rearranged NH₂/NH-terminated amorphous Si₃N₄ after replacement of 0.9 NH₂/nm² with F, lateral cell area of 1.16 nm² by r2SCAN+rVV10 (remark: from a provisional projection; one patch of a glass that a learned potential made) -> bond-averaged F-Si ICOHP for added F atoms with Si coordination number 1 -8.36 eV, average F–Si ICOBI of added F atoms coordinated to 1 Si 0.62
α-cristobalite SiO₂(101) with 4.9 Q3 silanols per nm² before adsorption, after taking up 3.7 HF per nm², lateral cell area of 1.63 nm² by r2SCAN+rVV10 (remark: from a provisional projection) -> bond-averaged F-Si ICOHP for added F atoms with Si coordination number 1 -8.96 eV, average F–Si ICOBI of added F atoms coordinated to 1 Si 0.66
initially bare Si0.5Ge0.5(100), with buckled dimers (p(2×2)), after adsorbing 4.9 HF per nm², lateral cell area of 1.23 nm² by r2SCAN+rVV10 (remark: a rebuilt layer, which a real surface needn't reach; from a provisional projection; one random arrangement of the alloy) -> bond-averaged F-Si ICOHP for added F atoms with Si coordination number 1 -8.46 eV, average F–Si ICOBI of added F atoms coordinated to 1 Si 0.68